Crystal; Symmetry; Theory; Result
trigonal lithium manganese fluoride LiMn2F9; P321, trigonal; r2SCAN; "mean voltage with Li down to 1.5 V 3.03 V; capacity for Li down to 1.5 V 745 mAh/g; change of volume with Li down to 1.5 V 24 %"
romarchite (tin(II) oxide); -; r²SCAN+rVV10; "mean voltage with Li down to 1.5 V 1.95 V; capacity for Li down to 1.5 V 133 mAh/g; change of volume with Li down to 1.5 V 24 %; share of the capacity that fully reducing Sn could supply 100 %"